- monoclinic Al1 At5 Ba5 (space group C2/m, No. 12): r2SCAN+rVV10 nearest neighbours (Ba–Al) 3.31 Å, nearest neighbours (Ba–At) 3.58 Å
- monoclinic Bi1 Cl6 Cr1 Rb1 (space group C2, No. 5): r2SCAN+U+rVV10 nearest neighbours (Cr–Cl) 2.40 Å, nearest neighbours (Bi–Cl) 2.64 Å, nearest neighbours (Rb–Cl) 3.22 Å
- monoclinic As1 Ba1 Pt2 Sn1 (space group P2₁/m, No. 11): r²SCAN nearest neighbours (Pt–As) 2.56 Å, nearest neighbours (Pt–Sn) 2.69 Å, nearest neighbours (Ba–Pt) 3.28 Å
- trigonal Ge1 Ni6 Zr2 (space group P-3m1, No. 164): r²SCAN nearest neighbours (Ni–Ge) 2.35 Å, nearest neighbours (Zr–Ni) 2.68 Å
- HfH2Te (space group R3m): r²SCAN nearest neighbours (Hf–H) 2.08 Å, nearest neighbours (H–H) 2.12 Å, nearest neighbours (H–Te) 2.70 Å
- trigonal Ba1 O8 Sb1 V2 (space group P-3, No. 147): r2SCAN+U nearest neighbours (V–O) 1.65 Å, nearest neighbours (Sb–O) 2.03 Å, nearest neighbours (Ba–O) 2.93 Å
- monoclinic La2 Mo1 O8 Si1 (space group P2₁/c, No. 14): r²SCAN nearest neighbours (Si–O) 1.64 Å, nearest neighbours (Mo–O) 1.77 Å, nearest neighbours (La–O) 2.37 Å
- orthorhombic In2 O8 Sn1 U1 (space group Cmmm, No. 65): r²SCAN nearest neighbours (Sn–O) 2.00 Å, nearest neighbours (U–O) 2.04 Å, nearest neighbours (In–O) 2.12 Å
- tetragonal O4 Pt2 Sr1 (space group I4₁/a, No. 88): r²SCAN nearest neighbours (Pt–O) 1.97 Å, nearest neighbours (Sr–O) 2.49 Å
- MgAg2Ga2 (space group C2/m): r²SCAN nearest neighbours (Ag–Ga) 2.74 Å, nearest neighbours (Mg–Ga) 2.81 Å
- Pb2TeSe (space group R-3m): r2SCAN+rVV10 nearest neighbours (Pb–Se) 3.09 Å, nearest neighbours (Pb–Te) 3.23 Å
- monoclinic Bi1 Sc6 Sn2 Te3 (space group C2/m, No. 12): r2SCAN+rVV10 nearest neighbours (Sc–Sn) 2.86 Å, nearest neighbours (Sc–Bi) 2.94 Å, nearest neighbours (Sc–Te) 2.96 Å